Calculated properties

Crystal & System & Theory & Remark & m_loc(Si), q = -1, PAW-sphere projection [μB] \\
\hline
cubic BN & interstitial Si & r2SCAN & the spin is unsure; a lower state may be missing; the guest may have taken a host atom's site & 0.00 \\